(101)-oriented alpha-cristobalite SiO2 with a silanol number of 4.9 OH/nm2 (all single silanols), reaction O-H* + [Cu(iPr-amd)]2 → O-Cu2(iPr-amd)* + HiPr-amd (first ligand exchange; iPr-amd = N,N'-diisopropylacetamidinato), computational cell spanning 1.63 nm^2 | r²SCAN+rVV10 | TS bond length of the new H-N bond 1.07 angstrom | TS bond length of the new Cu-O bond 2.09 angstrom | saddle-point distance R(O···H) of the bond broken in the reaction 1.58 angstrom | Cu-N distance at the transition state (a bond that the reaction breaks, shortest of 3) 1.94 Å | Cu-N distance at the transition state (a bond that the reaction breaks, longest of 3) 3.04 Å | transition-state ν_imag (lower bound) 677 cm^-1
surface-hydroxylated m-HfO2(-111) (2.3 OH_t and 2.3 OH_br per nm²), C atom (in C8H10O2Ru; bonded to 2 H, C and Ru; one of 2 alike) of the adsorbed product of the step Ru(dmbd)(CO)3 → Ru(dmbd)(CO)2* + CO (dmbd = 2,3-dimethylbutadiene), adsorbate coverage of 0.76 per nm² | PBEsol ΔSCF on r²SCAN+rVV10 geometries (remark: its lab check passed, but had no case like this; the product may have lower forms) | BE(C 1s) relative to E_vac of the surface prior to adsorption (single-line experimental calibration) 288.72 eV